Formula, System, Functional, Remark, Stable charge state at the VBM of amorphous HfO2 [e], Stable charge q with the Fermi energy at the amorphous HfO2 conduction-band edge [e]
H_i near the a-HfO2/a-Al2O3 interface, "1.1 Å from interface 1 in a-Al2O3, bonded to 1 O for q = +1 and to 1 Al + 1 Hf for q = -1", TASK, one site in one model; shallow levels aren't counted; its depth differs with its charge, 1, -1